In4GaAs2P3 (R3m)
functional: PET-OMat-S (machine-learned potential)
shear modulus (Hill average): 29.70 GPa
Young's modulus (Hill average): 75.55 GPa
elastic constant C11: 98.28 GPa
elastic constant C12: 34.90 GPa
elastic constant C13: 29.69 GPa
elastic constant C33: 112.5 GPa

Na3Sr2CaAsSb2 (Amm2)
functional: DFT-HSE06
highest zone-centre vibration of the computed cell: 211.5 cm⁻¹
energy of mixing from Na3Sr3AsSb2 and Na3Ca3AsSb2 in the P-62m structure: 1.359 meV/atom

Zn2GeTe4 (I-4)
functional: HSEsol
remark: without LO-TO splitting
highest zone-center phonon frequency: 250 cm⁻¹

W2SO5 (P4mm), +1% biaxial strain in the (110) plane
functional: DFT-HSE06
calculated band gap: 1.66 eV